Calculated properties

We ran the RPA on a reaction (on r²SCAN's orbitals) on GaGe2Sb [I-42d, No. 122] and found that its energy change on decomposition with release of solid antimony (RPA) is -0.05 eV per Sb atom.